DFT results

[PBEsol+D3] MgZnSeTe [R3m] (remark: doubtful: it includes the strain energy of another functional's geometry): formation energy from the elements = -0.76 eV atom⁻¹
[HSEsol] Mg₅SeTe₄ [I4̄m2], -2% biaxial strain in the (001) plane: calculated minimum direct energy gap = 2.906 eV
[r2SCAN meta-GGA] antifluorite lithia, +3% uniaxial strain along [001]: ρ_calc = 2.024 g/cm^3, ⟨dNN⟩ = 1.997 angstrom, minimum first-shell distance around Li = 1.997 angstrom, longest Li–neighbour distance in the first coordination sphere = 1.997 angstrom, average strain perpendicular to the loading direction = -0.220 % [measured: unstrained Li2O (Fm-3m): density 2013 kg/m³, or 2.013 g/cm³ (298 K)]
[optPBE-vdW] orthorhombic silicon disulfide, +1.5% uniaxial strain along [100]: calculated minimum direct energy gap = 3.012 eV